Simulation summary

RuLaSr2O6 [R-3], Hf substituting for La, site fraction 1/4 by r2SCAN+D3(BJ) (remark: not the ground state) -> computed largest energy gap near the Fermi level 0.587 eV, computed E_gap (HOMO-LUMO) 0.000 eV
MoW3SeS5Te2 [Pm] by PW91 (remark: doubtful: it includes the strain energy of another functional's geometry) -> formation enthalpy -0.62 eV atom⁻¹